Simulation summary

1. Ba9 Ca17 O27 Zn1 in P3m1: r2SCAN0 V/N 15.8 Å³ per atom
2. cubic pyrochlore scandium pyrogermanate, (100) facet: G₀W₀@r2SCAN, with the vacuum from r2SCAN (remark: a learned potential puts a cut that couldn't be used 0.37 J/m² lower) one-shot GW electron affinity at the most stable facet 2.61 eV, G₀W₀ ionization energy (IE) of the lowest-energy facet 9.05 eV
3. Nb2 Ti1 in Cmcm: PBEsol D_calc 7.57 g/cc, energy relative to competing phases 45 meV atom⁻¹, electronic density of states at the Fermi level N(E_F) 1.55 per eV per atom
4. O3-NaCrO2 in R-3m: HSE06 computed band-gap energy 4.88 eV
5. europium in Cmme: r2SCAN D_calc 5.83 g/cc, energy relative to competing phases 0 meV atom⁻¹, crystal binding energy relative to isolated atoms 2.18 eV per atom, electronic density of states at the Fermi level N(E_F) 0.62 per eV per atom; vs measured: Eu (Im-3m): density = 5.244 g/cm³ (298 K), cohesive energy = 175.3 kJ/mol, or 1.817 eV per atom (atomisation enthalpy)
6. Ag16BiGa7B8S32 in I-4: r2SCANh computed fundamental gap including spin–orbit effects 1.85 eV, D_calc 4.80 g/cc, energy relative to competing phases 41 meV atom⁻¹
7. ordered AlSb0.125P0.875 in F-43m: r2SCAN magnetic moment 0.00 Bohr magnetons per atom
8. Cu2 S2 Se1 Sn1 in Cc: HSE06 computed smallest valence-to-conduction band separation at the same k-point 0.58 eV
9. La6 Mg23 Sb1 in Fm-3m: r2SCAN ΔE_f -0.22 eV per atom
10. Ga2 Mg1 N4 Si1 in I-42m: HSE06 V/N 10.9 Å³ per atom
11. low-pressure magnesium boron nitride: r2SCAN magnetic moment 0.00 Bohr magnetons per atom
12. Ni1 Rh3 in P6_3/mmc, (0001) facet: r2SCAN work function Φ 5.02 eV